Computed values

- Y2GaAlGe in #59: DFT-r2SCAN average net Bader charge per Y atom 1.62 e, average net Bader charge per Ga atom -1.87 e, average net Bader charge per Al atom 0.83 e, average net Bader charge per Ge atom -2.20 e